Simulation summary

At the BEEF-vdW level, LaScCu2 [P4/mmm] (on the lattice of LaScZn2) shows a lowest optical phonon frequency at Γ (imaginary shown as negative) of 89.58 1/cm. At the SevenNet-l3i5 (machine-learned potential) level, MgZn3Se4 [P-4m2] shows a single-crystal elastic constant C44 of 25.54 GPa, a Poisson's ratio (Voigt–Reuss–Hill average) of 0.344, a polycrystalline longitudinal sound velocity of 4.121 km s⁻¹, a polycrystalline transverse sound velocity of 2.012 km s⁻¹ and a θD^el of 231.8 K.